Simulation summary

According to r2SCAN meta-GGA, trigonal CsLiZn<sub>2</sub>Sb<sub>2</sub> [#164] has a magnetic moment of 0.00 Bohr magnetons per atom.
At the r2SCAN meta-GGA level, tetragonal YOBr (yttrium oxide bromide) [#129] shows a magnetic moment of 0.00 Bohr magnetons per atom.
At the r2SCAN meta-GGA level, trigonal Ba<sub>2</sub>NH<sub>3</sub> [#156] shows a magnetic moment of 0.00 Bohr magnetons per atom.
At the r²SCAN+rVV10 level, cubic Y<sub>3</sub>ScH [#221] shows a magnetic moment of 0.00 Bohr magnetons per atom.
At the r2SCAN meta-GGA level, cubic Mg<sub>3</sub>Ir<sub>4</sub>Ga<sub>8</sub> [#221] shows a magnetic moment of 0.00 Bohr magnetons per atom.
At the r²SCAN+rVV10 level, TlScS2 [P3m1] shows a magnetic moment of 0.00 Bohr magnetons per atom.
According to DFT (PBEsol), orthorhombic RhIn<sub>2</sub> [#70] has a magnetic moment of 0.00 Bohr magnetons per atom.
At the r2SCAN meta-GGA level, α-tungstia [#130] shows a magnetic moment of 0.00 Bohr magnetons per atom.